DFT results

Calculations on the band of the Si-O stretch of OH bonded to Si (mixed with the motion of the slab's own bonds; the lower in wavenumber of 2 such; 2 modes per cell) at the reacting site after the step O-H* + O-HfCl3* → (O)2HfCl2* + HCl (earlier: HfCl4 binds at O-H and loses Cl as HCl) on a-SiO2 surface at a coverage of 4.1 OH/nm² (in-plane cell area of 1.5 nm²) with rev-vdW-DF2 (remark: one small patch, and a learned potential made the glass; the product may have lower forms) yield a mean length of the stretching bonds of 1.631 Å.
Calculations on the band of the Si-H stretch of SiH bonded to three Si (one mode per cell) at the reacting site before the step Si-H* + HfCl4 → Si-HfCl3* + HCl on H-terminated Si(100)-(2×1) (one H per dimer atom) (in-plane cell area of 1.2 nm²) with GGA-PBEsol yield a mean length of the stretching bonds of 1.506 Å.
Calculations on the band of the C-H stretch of CH3 bonded to C (the highest in wavenumber of 3 such; one mode per cell) at the reacting site after the step Hf(NEtMe)4 → Hf(NEtMe)3* + NEtMe* on clean β-Si3N4(0001) surface (in-plane cell area of 1.5 nm²) with rev-vdW-DF2 (remark: the product may have lower forms) yield a mean length of the stretching bonds of 1.099 Å.
With r²SCAN+rVV10, we obtain for the band of the symmetric C-H stretch of CH3 bonded to Si (3 modes per cell) at the reacting site after the step SiMe3(NMe2) → SiMe3* + NMe2* on adsorbate-free α-Al2O3(0001) (in-plane cell area of 1.4 nm²) (remark: the product may have lower forms) a mean length of the stretching bonds of 1.095 Å and a Cartesian force constant between the bond's two atoms (along the bond) of 29.8 eV/Å².